P63/mmc Zr(0001) on I-4 Cu2ZnSnSe4(100)
functional: r2SCAN+rVV10
remark: this method failed a lab check: work of separation
W_sep: 2.95 J m⁻²

P42/mnm V8N(100) on Fm-3m TiN(100)
functional: r2SCAN+rVV10
W_sep: 3.52 J m⁻²
shortest film–substrate distance: 1.95 Å
Φ(film) − Φ(substrate): 1.89 eV

P-3m1 Ta2C(0001) on R-3m Sb(0001)
functional: r2SCAN+rVV10
W_sep: 2.01 J m⁻²
shortest film–substrate distance: 2.70 Å
Φ(film) − Φ(substrate): 0.792 eV

Fm-3m PbS(110)/P2/c InTaO4(110)
functional: r2SCAN+rVV10
W_sep: 0.713 J m⁻²
shortest film–substrate distance: 2.32 Å
potential step due to the interface dipole: -0.355 eV

Ni(111) bonded to TiO2-terminated SrTiO3(001)
functional: r2SCAN+rVV10
remark: this method failed a lab check: a work of adhesion's change between two substrates
W_sep: 1.54 J m⁻²
work of adhesion (lesser of the work of separation and twice the metal surface energy): 1.54 J m⁻²
wetting angle θ: 112 °

P6_3mc BeO(11-20)/F-43m InSb(110)
functional: r2SCAN+rVV10
W_sep: 0.244 J m⁻²
shortest film–substrate distance: 3.12 Å
potential step due to the interface dipole: -0.0798 eV

Fm-3m Al(100) on P4/nmm Bi2OS2(001)
functional: r2SCAN+rVV10
remark: this method failed a lab check: work of separation
W_sep: 0.826 J m⁻²

I-42d CdSnAs2(110) on Pm-3m BaSnO3(100), fit 4
functional: r2SCAN+rVV10
W_sep: 1.04 J m⁻²
shortest film–substrate distance: 2.12 Å
potential step due to the interface dipole: 0.654 eV

I4/mmm Ca4Sb2O(001)/Fm-3m SrTe(100)
functional: r2SCAN+rVV10
W_sep: 0.991 J m⁻²
shortest film–substrate distance: 3.11 Å
potential step due to the interface dipole: 0.180 eV

Pmc2_1 AlGaN2(010) [wurtzite (10-10)]/R-3c Al2O3(01-12)
functional: r2SCAN+rVV10
W_sep: 1.26 J m⁻²
shortest film–substrate distance: 1.92 Å
potential step due to the interface dipole: -0.0366 eV

P-6m2 NbN(10-10)/Fm-3m TaC(100), coincidence cell 2
functional: r2SCAN+rVV10
W_sep: 1.51 J m⁻²
shortest film–substrate distance: 2.08 Å
Φ(film) − Φ(substrate): 1.92 eV

Pnma Ca2Ge(100)/I4/mmm Ca4Bi2O(001)
functional: r2SCAN+rVV10
W_sep: 1.05 J m⁻²
shortest film–substrate distance: 2.99 Å
potential step due to the interface dipole: -1.49 eV